First-principles data

When an O atom (bonded to 2 In, 1 Ga and 1 Zn at 1.84 to 2.27 Å) in amorphous InGaZnO4 (defect-free, quenched sample 4) is calculated with HSE06 on r²SCAN geometries (remark: such values missed their lab check; a learned potential made the glass), the ¹⁷O C_Q is -2.92 MHz.